First-principles data

Cu₅Y₆Zn (space group No. 65) / r²SCAN / wavelength (dip in reflectance): 400 nm / reflectance (dip in reflectance): 31 %
CuLaSb₂ (space group No. 129) / r2SCAN+rVV10 / wavelength (dip in reflectance): 700 nm / reflectance (dip in reflectance): 44 %
Sr3PdAl3Si2 (space group P-62m) / r²SCAN / wavelength (dip in reflectance): 440 nm / reflectance (dip in reflectance): 46 %
Ca₂La₄O₂Sb₃ (space group No. 139) / r2SCAN+rVV10 / wavelength (dip in reflectance): 650 nm / reflectance (dip in reflectance): 21 %
CaY2Zn2 (space group Cmcm) / r²SCAN / wavelength (dip in reflectance): 500 nm / reflectance (dip in reflectance): 48 %
BaLaAl2Ge2 (space group P-3m1) / r²SCAN / wavelength (dip in reflectance): 490 nm / reflectance (dip in reflectance): 39 %
Ga₅HfSc₄ (space group No. 123) / r²SCAN / wavelength (dip in reflectance): 610 nm / reflectance (dip in reflectance): 47 %
LaScAgAl (space group F-43m) / r²SCAN / wavelength (dip in reflectance): 570 nm / reflectance (dip in reflectance): 41 %
Co₂NNiPt (space group No. 123) / r²SCAN / wavelength (dip in reflectance): 410 nm / reflectance (dip in reflectance): 39 %
Ti3Ni (space group Pm-3n) / r²SCAN / wavelength (dip in reflectance): 440 nm / reflectance (dip in reflectance): 47 %
LiMg₃Rh₂ (space group No. 164) / r²SCAN / wavelength (dip in reflectance): 420 nm / reflectance (dip in reflectance): 48 %
Mg3Ni4In2 (space group P-3m1) / r²SCAN / wavelength (dip in reflectance): 540 nm / reflectance (dip in reflectance): 40 %
FeIrMnV (space group No. 216) / r²SCAN / wavelength (dip in reflectance): 550 nm / reflectance (dip in reflectance): 59 %
LaPtH5 (space group C2/c) / r²SCAN / wavelength (dip in reflectance): 410 nm / reflectance (dip in reflectance): 20 %
Zr4Ru3Zn (space group Pmmm) / r²SCAN / wavelength (dip in reflectance): 430 nm / reflectance (dip in reflectance): 48 %
Ga₃IrRu₂ (space group No. 123) / r²SCAN / wavelength (dip in reflectance): 660 nm / reflectance (dip in reflectance): 35 %
Mg₃Sn₅ (space group No. 123) / r²SCAN / wavelength (dip in reflectance): 400 nm / reflectance (dip in reflectance): 78 %
Sc2ZrGa4 (space group I4/mmm) / r²SCAN / wavelength (dip in reflectance): 540 nm / reflectance (dip in reflectance): 43 %
ordered YPt₂Ge₁.₅Si₀.₅ (space group No. 115) / r²SCAN / wavelength (dip in reflectance): 480 nm / reflectance (dip in reflectance): 37 %
CaGe₂Rh (space group No. 63) / r²SCAN / wavelength (dip in reflectance): 400 nm / reflectance (dip in reflectance): 35 %
I₂PPa₂ (space group No. 164) / r2SCAN+rVV10 / wavelength (dip in reflectance): 560 nm / reflectance (dip in reflectance): 22 %
AlPdZr₄ (space group No. 97) / r²SCAN / wavelength (dip in reflectance): 490 nm / reflectance (dip in reflectance): 53 %
CuLaMgSi₂ (space group No. 119) / r²SCAN / wavelength (dip in reflectance): 690 nm / reflectance (dip in reflectance): 47 %
Sc2Rh6C (space group Fm-3m) / r²SCAN / wavelength (dip in reflectance): 700 nm / reflectance (dip in reflectance): 49 %